{"compound": "CuInSe2(103) (I-42d) grown on AgInS2(103) (I-42d), lattice match 3", "method": "r2SCAN+rVV10 with dielectric-dependent hybrid r2SCAN band edges", "remark": "not checked against measurements", "valence offset (film less substrate) [eV]": 0.73, "conduction offset (film less substrate) [eV]": -0.25}
{"compound": "VNi3 on top of AlGaN2(000-1)", "method": "r2SCAN", "interface energy [J/m²]": 1.94}
{"compound": "Fddd InOF(011) on I41/amd ThSiO4(100)", "method": "r2SCAN+rVV10", "work of separation [J/m²]": 1.50, "shortest distance across [Å]": 2.10, "interface dipole [eV]": 0.01}
{"compound": "4H-SiC–amorphous Ho0.7Si0.3O1.65 interface", "method": "r2SCAN with hybrid band edges", "remark": "a learned potential made the glass; this method failed a lab check: barrier for electrons; 4f levels left out", "electron barrier [eV]": 1.039}
{"compound": "InNbO4(110) (P2/c)/BN(110) (F-43m) interface", "method": "r2SCAN+rVV10", "work of separation [J/m²]": 1.83, "shortest distance across [Å]": 1.49, "interface dipole [eV]": -1.40}
{"compound": "Im-3m Cr(100) on 6H SiC(10-10)", "method": "r2SCAN+rVV10 with HSE06 band edges", "remark": "this method failed a lab check: a barrier's change between two metals on one substrate", "electron barrier [eV]": 1.51, "hole barrier [eV]": 1.40}
{"compound": "TiH2(112) (I4/mmm)/LaPt2(110) (Fd-3m) interface", "method": "r2SCAN+rVV10", "work of separation [J/m²]": 2.33, "shortest distance across [Å]": 1.84, "contact potential [eV]": -0.12}
{"compound": "InAs0.4375P0.5625/Hg0.3125Cd0.25Mg0.4375S0.75Se0.25 on InP(110)", "method": "HSE06+SOC", "remark": "this method failed a lab check: barrier for electrons", "electron barrier from the first layer into the second [eV]": -0.074}
{"compound": "Zn3Os on amorphous SiO2", "method": "r2SCAN", "remark": "a learned potential made the glass", "effective work function [eV]": 3.849, "work function of the parted electrode [eV]": 4.064, "unrelaxed work of separation [J/m²]": 0.429}
{"compound": "film of largely disordered Zr3Ni on amorphous Al2O3, interfacial oxygen 2 nm⁻²", "method": "r2SCAN", "remark": "a learned potential made the glass; this method failed its lab check", "effective work function [eV]": 3.225}
{"compound": "1L MoTe2 on a CuZn(110) electrode", "method": "r2SCAN+rVV10", "unrelaxed work of separation [J/m²]": 0.680, "spacing [Å]": 2.723, "work function of the contact [eV]": 4.823, "change of vacuum level on adding the sheet [eV]": -0.633}
{"compound": "MgGa2O4(001)–Co(0001) interface", "method": "r2SCAN+rVV10 with HSE06 band edges", "electron barrier [eV]": 1.62}
{"compound": "BaGeF6(10-10) (R-3m) grown on Na4OI2(001) (I4/mmm)", "method": "r2SCAN+rVV10 with HSE06 band edges", "valence offset (film less substrate) [eV]": -5.37, "conduction offset (film less substrate) [eV]": -0.54}
{"compound": "CaPtO3(010) (Cmcm)/MgF2(100) (P4_2/mnm) interface", "method": "r2SCAN+rVV10", "work of separation [J/m²]": 1.28, "shortest distance across [Å]": 1.95, "interface dipole [eV]": -2.76}
{"compound": "CuAl2(101) (I4/mcm)/NaRhO2(10-14) (R-3m) interface", "method": "r2SCAN+rVV10", "remark": "this method failed a lab check: work of separation", "work of separation [J/m²]": 2.46}
{"compound": "Ti(10-10) (P6_3/mmc)/BaSiO3(001) (P2_12_12_1) interface", "method": "r2SCAN+rVV10", "remark": "this method failed a lab check: work of separation", "work of separation [J/m²]": 1.89}
{"compound": "I-42m Zr3GeO8(001) on P-3m1 CaZn2As2(0001)", "method": "r2SCAN+rVV10", "work of separation [J/m²]": 0.51, "shortest distance across [Å]": 2.17, "interface dipole [eV]": -0.76}
{"compound": "YCu2 on top of 3C-SiC(110)", "method": "r2SCAN with HSE06 band edges", "remark": "this method failed its lab check", "electron barrier [eV]": 0.83, "hole barrier [eV]": 1.39}
{"compound": "Au(111) on PdSi(111) (MnP structure)", "method": "r2SCAN+rVV10", "work of separation [J/m²]": 2.41, "work of adhesion (at most twice the metal's surface energy) [J/m²]": 2.41, "spacing [Å]": 1.70}
{"compound": "Pm-3m Ba3SnO(100) on I-42d ZnSnAs2(100)", "method": "r2SCAN+rVV10 with HSE06 band edges", "remark": "this method failed a lab check: a barrier's change between two metals on one substrate", "electron barrier [eV]": 0.55, "hole barrier [eV]": 0.10}
{"compound": "F-43m AgI(100) on P-4m2 HgCdTe2(001) [zincblende (100)]", "method": "r2SCAN+rVV10 with HSE06 band edges", "remark": "not checked against measurements", "valence offset (film less substrate) [eV]": -0.30, "conduction offset (film less substrate) [eV]": 1.55}
{"compound": "LaNi3 on top of 4H-SiC(000-1)", "method": "r2SCAN with HSE06 band edges", "remark": "this method failed its lab check", "electron barrier [eV]": 1.60, "hole barrier [eV]": 1.53}
{"compound": "amorphous Hf1O1.71N0.19 on 4H-SiC", "method": "r2SCAN", "remark": "a learned potential made the glass", "insulator density [g/cm³]": 9.211, "insulator's optical permittivity": 4.431}
{"compound": "S_Si substitutional impurity at the Ti5Si3(10-11)∥Si(001) interface", "system": "sheet concentration of 1.69×10¹⁴ atoms/cm²", "method": "HSE06", "remark": "another sort of site lies lower; the contact is strongly strained; a lone dopant may differ; an idealized interface; the same calculation in r2SCAN failed its lab check", "segregation energy (from the interior of Ti5Si3) [eV]": -0.46}
{"compound": "Gd3Si5 on top of SiGe(110)", "method": "r2SCAN with HSE06 band edges", "remark": "4f levels left out", "electron barrier [eV]": 0.89, "hole barrier [eV]": 0.15}
{"compound": "Nb3Ge on 6H-SiC(000-1)", "method": "r2SCAN with HSE06 band edges", "remark": "this method failed its lab check", "electron barrier [eV]": 1.30, "hole barrier [eV]": 1.61}
{"compound": "film of crystalline NbZn on amorphous ZrO2", "method": "r2SCAN", "remark": "a learned potential made the glass", "work function of the parted electrode [eV]": 4.043, "unrelaxed work of separation [J/m²]": 2.926}
{"compound": "C(0001) (P6_3/mmc)/TiSi(001) (Pnma) interface", "method": "r2SCAN+rVV10", "work of separation [J/m²]": 0.38, "shortest distance across [Å]": 2.98, "contact potential [eV]": 0.33}
{"compound": "Co2B(101) (I4/mcm)/PbTiO3(100) (P4mm) interface", "method": "r2SCAN+rVV10", "shortest distance across [Å]": 1.91, "interface dipole [eV]": 0.36}
{"compound": "interstitial Li at the Ge/Si(110) interface", "system": "sheet concentration of 0.8×10¹⁴ atoms/cm²", "method": "r2SCAN", "segregation energy (from the interior of Si) [eV]": -0.12, "segregation energy (from the interior of Ge) [eV]": 0.00}
{"compound": "substitutional O on the As or P site at the In0.5Ga0.5P/GaAs(001) heterointerface", "system": "sheet concentration of 0.78×10¹⁴ atoms/cm²", "method": "r2SCAN", "segregation energy (from the interior of GaAs) [eV]": -0.54, "segregation energy (from the interior of In0.5Ga0.5P) [eV]": -0.01}
{"compound": "Pmmn Cu3Sn(100) on Cmc21 Zn2PN3(100)", "method": "r2SCAN+rVV10 with HSE06 band edges", "remark": "this method failed a lab check: a barrier's change between two metals on one substrate", "electron barrier [eV]": 2.15, "hole barrier [eV]": 2.06}